Calculated properties

crystal, system, theory, remark, "EB(Ru 3d5/2) (EF = 0, calibrated to one experimental line) [eV]", Ru 3d5/2 core-level shift with respect to the substrate line [eV], initial-state component of the Ru 3d5/2 binding energy shift with respect to the substrate line [eV], relaxation contribution to the Ru 3d5/2 chemical shift with respect to the substrate peak [eV]
clean Ru(0001), "surface Ru atom (bonded to 9 Ru, and to C and W of the adsorbate; level with the adsorbate-free surface's top heavy atom; one of 2 alike) beside the adsorbed product of the step W(CO)5* → W(CO)4* + CO* (earlier: W(CO)6 dissociates at its bond to CO), coverage 0.99 per nm²", r2SCAN ΔSCF on r2SCAN+rVV10 geometries, "its lab check passed, but had no case like this; the product may have lower forms", 279.82, -0.17, -0.22, 0.05